CsCl-type IrAl(110) with one adsorbed Ir atom per cell, 101 Å² surface cell by r2SCAN -> mean interatomic distance of bonded Al–Ir pairs linking added atoms and substrate 2.32 Å, mean distance between added Ir atoms and their bonded Ir neighbors in the substrate 2.66 Å